Computed values

intermetallic Zn5Ga7 (space group No. 12)
functional: r2SCAN
absorption of a small sphere in water (400 to 700 nm): 2.7 μm²/μm³
absorption of a small sphere in water (700 to 1350 nm): 0.76 μm²/μm³

niobium nickel telluride NbNi2Te3 (space group No. 11)
functional: r2SCAN+rVV10
absorption of a small sphere in water (400 to 700 nm): 13 μm²/μm³
absorption of a small sphere in water (700 to 1350 nm): 4.5 μm²/μm³